Computed values

| Compound | Space group | Case | measured | Functional | Remark | Result |
|---|---|---|---|---|---|---|
| Nb4CuTe2Se6 | No. 12 | - | - | r²SCAN+rVV10 | - | average volume per atom 22.1 Å³/atom |
| ε-VO(PO4) | Cc | (010) surface | - | the study of adsorption in HSE06 (starting from r²SCAN's structures) | - | adsorption energy E_ads of CO calculated with the HSE06 hybrid functional -0.75 eV |
| Y2PbO2 | No. 139 | - | - | r²SCAN+rVV10 | - | elongation of the equilibrium morphology 1; equilibrium crystal shape (ECS) flatness 1.05; area-weighted mean surface energy from the Wulff construction 0.985 J/m²; energy of formation for a particle 5 nanometres in size -2.671 eV atom⁻¹; sphericity of the Wulff shape 0.89 |
| AlIn2N3 | No. 36 | - | - | DD-r²SCANH with spin-orbit coupling | - | calculated band gap Eg 2.39 eV |
| β-carborundum(110) slab | - | - | SiC (3C, F-43m): electron affinity = 4 eV; SiC (cubic, F-43m): ionisation energy = 7 eV (photoemission threshold) | r²SCAN+rVV10 | - | semilocal electron affinity χ = E_vac − EC 4.56 eV; VBM depth below vacuum (semi-local functional) 6.23 eV |
| K3Cs(10-11) slab | No. 194 | - | - | r²SCAN+rVV10 | - | E_vac − EF 2.27 eV |
| YGa7Se20 | Cm | (100) surface | - | r²SCAN+rVV10 | - | E_surf 0.18 J/m² |
| ilmenite-type ZnGeO3 | R-3 | - | - | r²SCAN+rVV10 | - | density ρ 6.32 g cm⁻³; energy above the convex hull of competing phases 13 meV per atom; cohesive energy 4.68 eV atom⁻¹ |
| TiSc4N5 | No. 166 | - | - | r²SCAN+rVV10 | - | density ρ 4.55 g cm⁻³; energy above the convex hull of competing phases 5 meV per atom; cohesive energy 6.79 eV atom⁻¹; D(EF) 0.15 per eV per atom |
| ScAsTe | No. 129 | - | - | r²SCAN+D4 | - | heat of formation -1.11 eV atom⁻¹ |
| Cu2SiS3 | No. 36 | - | - | r²SCAN+rVV10 | - | shear modulus of elasticity 40 GPa; elastic modulus 104 GPa |
| SnMg7Ag24F48 | No. 2 | - | - | DFT-r2SCAN | - | calculated band gap Eg 0.00 eV |
| Y2PtSn | P21/m | - | - | DFT-r2SCAN | - | incompressibility 82 GPa |
| Ga2MgSiN4 | No. 31 | - | - | r²SCAN+rVV10 | - | area-weighted mean surface energy from the Wulff construction 2.30 J/m²; largest {hkl} Wulff area fraction 37 %; equilibrium crystal shape (ECS) flatness 1.024 |
| CoHf4Ge | No. 124 | - | - | DFT-r2SCAN | the magnetic order is undecided | total magnetic moment per atom 0.01 μB/atom |
| Ba5Ta4O15 | P-3m1 | (0001) surface | - | DFT (LDA) | - | ionization energy 5.21 eV |
| Hf2YN3(10-11) slab | No. 164 | - | - | DFT-r2SCAN | - | E_vac − EF 2.54 eV |
| SnBaK2Te4 | No. 121 | - | - | r²SCAN+rVV10 | - | heat of formation -1.16 eV atom⁻¹ |
| Na2MgSnTe4 | I-42m | - | - | r²SCAN+rVV10 | - | total magnetic moment per atom 0.00 μB/atom |
| ZnCaO2 | No. 62 | - | - | DFT-r2SCAN | - | shear modulus of elasticity 64 GPa; elastic modulus 160 GPa |
| Sb3Te | Cmcm | (001) surface | - | r²SCAN+rVV10 | - | E_vac − EF 4.20 eV |
| LuPtP | P-6m2 | (10-10) surface | - | DFT-r2SCAN | - | E_surf 1.63 J/m² |
| InCdPSe | No. 160 | - | - | DFT-r2SCAN | - | total magnetic moment per atom 0.00 μB/atom |
| Sn3Ba2S8 | No. 12 | - | - | the study of doping limits (r²SCAN, against HSE06's band edges) | - | upper limit of the Fermi level under n-type doping, measured down from the CBM -0.16 eV |